Rb4Au2O [C2/m] by HISS+SOC → calculated smallest direct gap 2.050 eV, hole mass (harmonic mean over directions) 1.363 m_e
RbBiF6 (rubidium hexafluorobismuthate) [R-3], (11-20) surface, film thickness 15.7 Å by HISS → calculated smallest direct gap 6.252 eV
Al2GeS (110) [I-42d], film thickness 7.9 Å by DFT-HSE06 → calculated smallest direct gap 1.421 eV
CsPdBr3 (010) [C2/m], film thickness 21.4 Å by DFT-PBEsol → calculated smallest direct gap 1.328 eV
Li2BaGeO4 (100) [I-42m], film thickness 8.1 Å by DFT-r2SCAN → calculated smallest direct gap 3.435 eV
ordered Ba0.2Sr0.8O (010) [C2/m], film thickness 5.5 Å by HISS → calculated smallest direct gap 2.633 eV
TiWO5 [Cm] by DFT-HSE06 → calculated smallest direct gap 3.530 eV
SbGaS2Te [Cc], (010) surface, 18.6 Å film by HISS → calculated smallest direct gap 1.872 eV